DFT results

compound & space group & system & functional & remark & result \\
\hline
gaseous SiH3(OAc)⁻ & - & doublet, anion of: (acetato)silane & ωB97X-D3(BJ) & the ion is at best metastable & energy of zero-point vibrations 2.039 eV \\
reaction Nb(CH3O)5(g) + 4 SiH3Cl(g) → NbSi2(s) + 2 SiCl2(g) + 5 CO(g) + 27/2 H2(g) & - & - & RPBE//rev-vdW-DF2 & this method missed its lab check, putting depositions too far uphill & electronic energy change of the reaction, ΔE 10.79 eV; Gibbs reaction energy at 200 °C, all gases at 1 bar each -0.65 eV; Gibbs reaction energy at 300 °C, all gases at 1 bar each -2.59 eV; Gibbs reaction energy at 400 °C, all gases at 1 bar each -4.55 eV \\
monoclinic hafnium dioxide & - & V_O, charge +1, spin 1/2, on the O site with 3 Hf at a mean 2.08 Å, about C1 symmetry, nucleus: Hf with 6 O at 2.03 to 2.22 Å, 3.44 Å from the atom with the most spin & HSE06 & hardly checked against measurements for such a metal; the orbital term is left out, and may be large; the isotropic part lacks core polarization & ¹⁷⁷Hf A-tensor eigenvalue of smallest magnitude 49.9 MHz; intermediate-magnitude principal value of the ¹⁷⁷Hf hyperfine tensor 53.6 MHz; principal component of A(¹⁷⁷Hf) with the largest absolute value 78.5 MHz \\
SiMe3F adsorbed on α-quartz SiO2(0001) with 9.7 geminal silanols per nm² & - & coverage 0.70 × 10¹⁴ cm⁻², molecular state & rev-vdW-DF2//r²SCAN+rVV10 & the same calculation in r2SCAN+rVV10 missed its lab check & adsorbate binding energy Eb (more negative = stronger binding) -0.39 eV \\
non-crystalline In–Ga–Zn oxide with [In]:[Ga]:[Zn] = 2:2:1 & - & O atom (bonded to 2 In and 1 Ga; 1.67 Å from the defect) at interstitial H (charge -1; as a hydroxyl; nearest metals Ga at 2.3 Å, In at 2.6 Å, In at 2.7 Å, Ga at 2.7 Å and In at 2.9 Å) & r2SCAN & not checked against measurements; a learned potential made the glass; the structure isn't a minimum in HSE06; metals trap two of the electrons, and in HSE06 such forms are almost never as stable as charge +1; without the cell's charged background, about 0.2 eV higher per unit of positive charge; with the core hole its sign may differ & initial-state O 1s core-level binding energy shift relative to the O average in the defect-free film 0.13 eV; initial-state O 1s core-level binding energy shift relative to the same atom in the defect-free structure 0.20 eV \\
InGaZnO₄ in the amorphous state & - & Ga atom (bonded to 4 O; 2.46 Å from the defect) at interstitial H (charge -1; as a hydroxyl; nearest metals Ga at 2.5 Å, Ga at 2.7 Å, In at 2.8 Å, Ga at 3.2 Å and Zn at 3.2 Å) & r2SCAN & such values missed their lab check; a learned potential made the glass; it may ionize in a larger cell; metals trap two of the electrons, and in HSE06 such forms are almost never as stable as charge +1; includes a lasting rearrangement of the glass & quadrupole interaction constant C_Q of the ⁷¹Ga nucleus 14.3 MHz; electric field gradient asymmetry parameter 0.55 \\
wz-AlN:Zn,Hf with 12.5% Zn and 12.5% Hf as percentages of all cation sites & - & no applied stress, one SQS realization with cell contents Al₃₆Zn₆Hf₆N₄₈ & LDA & - & piezoelectrically stiffened longitudinal sound velocity along the c axis 7.91 km/s \\
vacant O site near the boundary between non-crystalline Al₂O₃ and non-crystalline InGa₃Zn₂O₈ & - & 0.3 Å into the amorphous InGa3Zn2O8 from interface 1, total charge 0, reaction: the O vacancy + H2 → 2 H on its cations & RPBE & one path at one site in one model; not checked against measurements & energy of the initial state with respect to the neutral site plus free H₂ 0.84 eV; apparent activation energy relative to the separated neutral site and gas-phase H₂ 2.19 eV \\
rhombohedral yttrium oxide fluoride & R3̄m, rhombohedral & P_F, chemical potentials referenced to the elemental phases & HSE06 & an unsure finite-size correction; not checked against measurements & energy of formation for net charge +6 with the electron chemical potential at the VBM -8.67 eV \\
Ni(PF₃)₄/SiH₃Cl thermal ALD of NiSi (Ni(PF₃)₄ dosed first) on Ni/Si-terminated NiSi(111) & - & doses: 10 Pa for 2 s then 100 Pa for 10 s, with 5 s purges & a mean-field microkinetic model on r²SCAN+rVV10//rev-vdW-DF2 (worse than guessing on published processes) & this model missed its lab check; no growth of NiSi; that may be false, as this functional puts deposition too far uphill; not yet steady & net Ni gain per ALD cycle at a substrate temperature of 100 °C 0.00 atoms/nm²; net Si gain per ALD cycle at a substrate temperature of 100 °C 0.00 atoms/nm²; net Ni gain per ALD cycle at a substrate temperature of 300 °C 0.00 atoms/nm²; net Si gain per ALD cycle at a substrate temperature of 300 °C 0.00 atoms/nm² \\
amorphous Ga-Zn oxide (Ga:Zn = 5:1) & - & O atom (bonded to 3 Ga; 2.51 Å from the defect) at interstitial H (charge -1; as H on metal; nearest metals Ga at 1.7 Å, Ga at 2.0 Å, Ga at 2.2 Å, Ga at 2.7 Å and Ga at 2.9 Å) & HSE06 on r²SCAN geometries & such values missed their lab check; a learned potential made the glass; usually not the lowest form at this charge & C_Q(¹⁷O) 4.92 MHz \\
isolated system of one neutral oxygen atom and one neutral rhodium atom & - & unrestricted formalism, lowest electronic state obtained & scalar-relativistic r²SCAN & - & expectation value of the S² operator with the atoms 0.45 Å apart 3.76; expectation value of the S² operator with the atoms 0.5 Å apart 3.76; expectation value of the S² operator with the atoms 0.6 Å apart 0.78; expectation value of the S² operator with the atoms 0.7 Å apart 0.77; expectation value of the S² operator with the atoms 0.8 Å apart 0.76; expectation value of the S² operator with the atoms 0.9 Å apart 0.76 \\